HSE06 gives a neutral Li interstitial in Ga4NAs3 (space group Amm2) (32-atom cell, from the pure elements) (remark: doubtful: it includes the strain energy of another functional's geometry) a defect formation enthalpy ΔHf of -1.09 eV.